Calculated properties

r²SCAN predicts that rhombohedral Ge$_4$O$_{16}$Rb$_4$Si$_3$ [R3m] has a density of 3.81 g/cm³ and a crystal binding energy relative to isolated atoms of 5.21 eV per atom.
r²SCAN gives rhombohedral calcium hafnium nitride (CaHfN$_2$) [R$\bar{3}$m] a density of 7.88 g/cm³ and a crystal binding energy relative to isolated atoms of 6.32 eV per atom.
r2SCAN+D4 predicts that orthorhombic F$_7$LuTe [Cmme] has a density of 5.67 g/cm³.
r²SCAN predicts that orthorhombic intermetallic PrMg$_6$Pt$_3$ [Amm2] has a density of 6.85 g/cm³ and an electronic DOS g(E$_F$) of 0.43 per eV per atom.